Calculated properties

| Compound | Space group | Case | Method | Result |
|---|---|---|---|---|
| Ba5Ga | P4/mmm | - | DFT-HSE06 | near-Fermi-level density of states (DOS, window half-width ≈ 0.2 eV) 1.001 states/eV per atom |
| orthorhombic barium strontium titanium oxide (Ba2SrTi3O9) | No. 38 | (010) plane strained biaxially by -3% | MACE-MPA-0 (machine-learned potential) | strain energy 24.58 meV per atom; average in-plane stress (tensile positive) -10.74 GPa |
| trigonal vanadium cobalt nickel silicide (V2CoNi2Si4) | No. 156 | - | DFT-HSE06 | near-Fermi-level density of states (DOS, window half-width ≈ 0.2 eV) 0.267 states/eV per atom; degree of spin polarisation around E_F -66.29 %; maximum spin magnetic moment on a single atom 1.145 Bohr magnetons |
| tetragonal intermetallic Nb3Pt4 | No. 139 | - | DFT-r2SCAN | near-Fermi-level density of states (DOS, window half-width ≈ 0.2 eV) 0.579 states/eV per atom |
| Ca3VN3 | Cmcm | - | evGW0@r²SCAN | computed minimum vertical band gap 1.414 eV |
| rhombohedral YGe3O6H3 | No. 160 | - | DFT-r2SCAN | volumetric mass density 3.541 g/cm³; ⟨d_NN⟩ 1.413 Å; lattice parameter along the a axis 11.80 Å; c lattice constant 4.736 Å; avg. NN distance at the Y site (6 neighbors) 2.292 Å |
| orthorhombic intermetallic EuZnIn | No. 44 | (001) plane strained biaxially by +1.6% | SevenNet-0 (machine-learned potential) | atomic volume 26 Å3/atom |
| orthorhombic intermetallic Hf3Ni | No. 63 | - | DFT-r2SCAN | near-Fermi-level density of states (DOS, window half-width ≈ 0.2 eV) 1.071 states/eV per atom |